DFT-HSE06 predicts that oxygen vacancy near the a-SiO₂/a-InGaZnO₄ interface (model 2) (5.4 Å into the amorphous SiO2 from interface 1, total charge 0, reaction: Si-Si + H2O → Si-OH + H-Si) (remark: one path at one site in one model; may include a change elsewhere in the stack; not checked against measurements) has a forward barrier height of 2.47 eV, a back-reaction barrier, E_b,rev of 2.45 eV and an energy difference between final and initial states, E_f − E_i of 0.02 eV.